DFT results

compound, space group, case, theory, computed band gap [eV]
RuNi3Co3Al, R3m, -, DFT (r2SCAN), 0.00
Cs2Rb2TeSe, C2/c, Imm2 order, r2SCAN50, 4.80